| compound | symmetry | method | result |
|---|---|---|---|
| NaLiCaCl₄ | Imma, No. 74 | r2SCAN+rVV10 | calculated least direct gap 6.04 eV |
| Pd₅InBi₂ | I4/mmm, No. 139 | DFT (r2SCAN) | interband ε2 (0.5 eV) 99; interband ε2 (0.75 eV) 56; interband ε2 (1 eV) 45; interband ε2 (1.25 eV) 30; interband ε2 (1.5 eV) 25; interband ε2 (2 eV) 22 |
| Na3La2UTe6 | C2/m | r2SCAN+rVV10 | formation energy -1.48 eV/atom |
| Pt₅CuAg₂ | I4/mmm, No. 139 | DFT (r2SCAN) | volume 15.3 Å³/atom |
| BaYGa₂ | P4/mmm, No. 123 | DFT (r2SCAN) | nearest neighbours (Ga–Ga) 2.90 Å; nearest neighbours (Y–Ga) 3.07 Å; nearest neighbours (Ba–Ga) 3.58 Å |
| CaAl | Cmcm, No. 63 | DFT (r2SCAN) | reflectance (450 nm) 54 %; reflectance (550 nm) 57 %; reflectance (633 nm) 60 %; reflectance (650 nm) 61 % |
| Li2AgF4 | C2/c | hybrid DFT (HSE06) | calculated band gap 3.11 eV |
| Rb₂NaHgF₆ | I4/m, No. 87 | DFT (r2SCAN) | formation energy -2.35 eV/atom |
| Cs₂K₂CdSb₂ | R-3m, No. 166 | r2SCAN+rVV10 | mean Bader charge (Cs) 0.69 e; mean Bader charge (K) 0.77 e; mean Bader charge (Cd) -0.19 e; mean Bader charge (Sb) -1.36 e |
| CsRb2BAs2 | C2/c | hybrid DFT (HSE06) | calculated least direct gap 2.57 eV; calculated band gap with spin-orbit coupling 2.10 eV |
| C₁₄H₁₈N₃OP | Cmc2₁, No. 36 | r2SCAN+rVV10 shifted to the HSE06 gap | refractive index at long wavelengths 1.76; electronic permittivity 3.08; refractive index at 589 nm 1.80; birefringence at long wavelengths 0.220; birefringence at 589 nm 0.257; Abbe number 24 |
| Ba₂Sr₃CaMg₂Si₄O₁₆ | Pm, No. 6 | DFT (r2SCAN) | distance to the next valence band 0.00 eV |